r²SCAN+rVV10 predicts that SiH2I2 adsorbed on a full inhibitor layer of aniline (bound by aniline → C6H6N* + ½ H2; 4.5 per nm²), less one molecule per cell, on bare TiN(100) (1.78 nm² cell) has a shortest iodine–titanium distance, from the molecule to the surface of 3.09 Å, a precursor Si height relative to the top of the undisturbed layer (highest heavy atom) of -2.4 Å and a net Bader charge of the adsorbed molecule of 0.03 e.